unmodified copper (111), ordered monolayer of the thiol C6H6S (R-SH → RS* + ½ H2, R = phenyl), 3.64 molecules per nm², 1 per cell by rev-vdW-DF2 (remark: this kind of calculation missed its lab check; without the metal adatoms that real thiolates bind) => monolayer thickness (from the uncoated surface's top atom to the molecules', not counting H) 5.1 Å
bare Ru(0001), ordered monolayer of the alcohol C18H38O (R-OH → RO* + ½ H2, R = octadecyl), 5.29 molecules per nm², 1 per cell by rev-vdW-DF2 (remark: this kind of calculation missed its lab check) => monolayer thickness (from the uncoated surface's top atom to the molecules', not counting H) 24.4 Å